Computed values

Formula; Space group; System; Method; Remark; Strain energy E_s [meV/atom]; Uniaxial stress σ (positive in tension) [GPa]
PdSn4; Ccce, orthorhombic; +3% strain along [100], no Poisson relaxation; MS1; doubtful: the cell may not be fully relaxed; 7.294; 2.969